{"formula": "vacuum-separated HfO₂ (101) slab containing 8 cation planes and constructed from the non-centrosymmetric orthorhombic structure (space group Pca2_1)", "case": "polar axis c, with 3 × (O added as a peroxide) on each face per 36 Å² cell", "xc": "r2SCAN+rVV10", "remark": "not checked against measurements; it may have no barrier to the lower form; only metastable", "fraction of the bulk polar displacement present at the slab centre, along the bulk polar direction [%]": 58, "magnitude of the in-plane cation–anion polar displacement at the film center [Å]": 0.165, "relative cation–anion displacement at the centre of the film (positive for cations shifted towards the positive surface) [Å]": 0.070}
{"formula": "vacuum-separated ZrO₂ (110) slab containing 5 cation planes and constructed from the non-centrosymmetric orthorhombic structure (space group Pca2_1)", "case": "polar axis c, bare", "xc": "r2SCAN+rVV10", "remark": "not checked against measurements", "fraction of the bulk polar displacement present at the slab centre, along the bulk polar direction [%]": 99, "magnitude of the in-plane cation–anion polar displacement at the film center [Å]": 0.286, "absolute out-of-plane polar displacement of the cations with respect to the anions at mid-film [Å]": 0.004}